Simulation summary

At the hybrid DFT (HSE06) level, bismuth atom replacing tungsten in a free-standing 2H-WSe2 monolayer (remark: such sites, shapes and spins missed their lab check) shows a nearest-neighbour Bi–Se distance in charge state -2 of 2.74 Å and a net atomic charge of Bi from Bader analysis, charge state -2 of 1.15 e.